Simulation summary

At the r2SCAN+rVV10 level, a shorted capacitor of polar (Pca21) Hf0.5Zr0.5O2 (001) on Ti-ended TiN(111) and under RuAl(110) (8 cation planes thick, ordered alloy, rock-salt TiN and CsCl-type RuAl strained to fit the film, abrupt single-domain model, polarization counted from cubic fluorite, polarized away from the top interface, at the interface that the polarization points toward) (remark: not checked against measurements; the film became distorted at an interface; the film reconstructed here) shows an interfacial Zr–Ti contact density (Zr in the film, Ti in the electrode) of 13.9 per nm², a d$_{min}$(Zr_film–Ti_electrode) of 2.89 Å and an average Zr(film)–Ti(electrode) contact distance of 3.38 Å.